- Cd₂HfO₄ (Cmmm, no. 65): r2SCAN computed band gap 1.84 eV
- Cd₂Si₂AsP₃ (C2, no. 5), on the lattice of Cd2Ge2AsP3: DD-r²SCANH computed band gap 2.12 eV
- Sn₃GeSe₄ (Pm, no. 6): DD-RSH-CAM computed band gap 0.93 eV
- TiW₂N₃ (P6₃mc, no. 186), on the lattice of TiNb2N3: PBEsol+DMFT computed band gap 0.00 eV